Calculations on vacancy-mediated silver diffusion in MoSi$_2$ (moly disilicide) (space group I4/mmm, #139) (at a Mo lattice site with a paired Mo vacancy, rich limits bounded by the pure elements or by spontaneously forming vacancies, no competing compounds included) with optB86b-vdW on r2SCAN geometries (remark: the same calculation in r2SCAN missed its lab check; may not be converged with the cell's size; an upper bound; diffusion in real samples may be far faster) yield an activation energy of diffusion with equilibrium vacancies, Mo-rich of 9.37 eV and an activation energy of diffusion with equilibrium vacancies, Si-rich of 7.99 eV. With optB86b-vdW on r2SCAN geometries, we obtain for Ge migration by the vacancy mechanism in TiSi2 (space group Fddd) (on Si's site, paired with a vacancy of Si, axes a < b < c, rich limits set by the pure elements or spontaneous vacancies, ignoring other compounds) (remark: the same calculation in r2SCAN missed its lab check; diffusion in real samples may be far faster) an activation energy of diffusion with equilibrium vacancies, Ti-rich of 2.10 eV and an activation energy of diffusion with equilibrium vacancies, Si-rich of 2.93 eV.